Calculated properties

We ran PET-OMat-S (machine-learned potential) on HfV4N5 in I4/m and found that its E_f is -1.21 eV/atom.
When LaPtZnGa in R3m is calculated with PET-OMAD-S (machine-learned potential), the polycrystalline shear modulus in the Voigt-Reuss-Hill approximation is 20.39 GPa, the Hill Young's modulus EH is 56.78 GPa, the elastic tensor component C11 is 133.1 GPa, the elastic tensor component C12 is 104.1 GPa, the elastic tensor component C13 is 62.51 GPa and the elastic tensor component C33 is 98.60 GPa.
We ran RPBE on Be2YN2Cl in P-6m2 and found that its conduction-band effective mass is 1.08 m₀.
When Th2N2S in I4/mmm is calculated with DFT-PBEsol, the lowest zone-centre optic mode frequency (negative when imaginary) is 57.58 1/cm, the average high-frequency dielectric constant is 8.576 and the zero-frequency electronic refractive index (directional average) is 2.929.
We ran DFT (LDA) on Al4P2AsSb in Cm and found that its E_f is -0.44 eV/atom.
When Hf2Zr2TiO10 in R-3m is calculated with DFT-PBEsol, the conduction-band effective mass is 2.97 m₀.
We ran MACE-MPA-0 (machine-learned potential) on B2NP in P-4m2 (remark: doubtful: it relaxed to a cell whose proportions differ from the given one's by over 8%; without LO-TO splitting) and found that its ω_max(Γ) is 607 1/cm.
When MgCuO2 in P21/m is calculated with DFT (r2SCAN), the smallest first-neighbour distance of copper is 1.954 Å and the maximum distance from Cu to its first-shell neighbors is 2.007 Å.
We ran PET-OMat-S (machine-learned potential) on B8 AlP (+1% biaxial strain in (0001), no Poisson relaxation) (remark: without LO-TO splitting) and found that its ω_max(Γ) is 390 1/cm.
When a 2D sheet of VCrCl6 (uniaxial strain of +1% in the sheet plane, transverse to the shortest primitive vector, no Poisson relaxation) is calculated with hybrid DFT (HSE06) (remark: doubtful: a control may not isolate what it is meant to, or may not be quite as described), the VBM depth below vacuum is 7.86 eV.
When Ba2ZrFeO6 in Fm-3m is calculated with MACE-MPA-0 (machine-learned potential), the polycrystalline shear modulus in the Voigt-Reuss-Hill approximation is 43.70 GPa, the Hill Young's modulus EH is 116.5 GPa, the elastic tensor component C11 is 146.5 GPa, the elastic tensor component C12 is 100.8 GPa, the elastic tensor component C44 is 67.31 GPa and the Poisson's ratio (Voigt–Reuss–Hill average) is 0.333.
When K6ZnS4 in P63mc (uniaxial [11-20] strain of +1.5%) is calculated with DFT-PBEsol, the average transverse strain is -0.455 %.